Computed values

| formula | symmetry | system | theory | result |
|---|---|---|---|---|
| ordered NaBr₀.₂₅I₀.₇₅ | Pm-3m, cubic | sulfur replacing iodine (S_I), 1 out of 12 | r²SCAN | calculated widest gap near the Fermi level 3.382 eV |
| Bi2S2Se | - | I substituting for Se in a sheet, 1 in 7 | HSE06 | calculated widest gap near the Fermi level 1.598 eV; calculated gap between filled and empty levels 0.000 eV |
| Ca2YAgSe4 | P2/m | - | HSE03 | calculated widest gap near the Fermi level 1.260 eV; calculated gap between filled and empty levels 1.260 eV |
| CsRbAuP | Amm2 | - | HSE06 | calculated widest gap near the Fermi level 1.285 eV; calculated gap between filled and empty levels 1.285 eV |